SiO2/Si0.75Ge0.25(110) system with the in-plane lattice parameter fixed to that of Si, mean line of the regular Ge atoms inside the Si0.75Ge0.25 in a stack / HSE06 ΔSCF (remark: one small model of the interface) / Ge 2p binding-energy shift from gaseous GeH4, with the solid referenced to the VBM of Si0.75Ge0.25 and the gas to the vacuum level -7.93 eV